First-principles data

According to PBE, NaSc3HgSbAs3 (R3m) has a bulk modulus of 43 GPa.